Simulation summary

crystal & space group & case & functional & result \\
\hline
S$_4$Se$_2$TiZr & Pm & - & r²SCAN+D3(BJ) & mass density 4.282 g/cm^3; average nearest-neighbor distance ⟨d$_{NN}$⟩ 2.352 Å; a 5.147 Å; unit-cell edge length b 3.570 Å; c 9.043 Å; angle β between the conventional lattice vectors a and c 97.02 ° \\
BaCuScTe$_3$ & Cmcm & - & r²SCAN & direction-averaged hole mass m$_h$ (harmonic mean) 0.312 m₀ \\
InSiTe2S & C2 & at 2 GPa & PET-OMat-S+D3(BJ) (machine-learned potential) & lowest ω$_{opt}$(Γ) (< 0 if imaginary) 27.83 cm^-1 \\
tetragonal lead(II) titanate & P4mm & (100) in-plane biaxial strain of +3% & HISS & calculated band gap 3.76 eV \\
Pd4AgAl5 & P4/mmm & - & PET-OMat-S (machine-learned potential) & elastic modulus C$_{44}$ 67.42 GPa; ν$_H$ 0.357; longitudinal sound velocity v$_l$ (polycrystalline) 5.029 km s⁻¹; transverse sound velocity v$_t$ of the polycrystalline aggregate 2.369 km s⁻¹; elastic-constant Debye temperature T$_D$ 322.2 K \\
scandium disilicide (ScSi$_2$) & Cmcm & - & PBEsol & formation energy from the elements -0.62 eV atom⁻¹ \\
LiNaGa2S4 & I-4 & - & PBEsol & bulk modulus B 41 GPa \\
CrMo$_2$Pt$_3$Rh$_6$ & C2/m & - & PBEsol & atomic volume 14.0 Å³/atom \\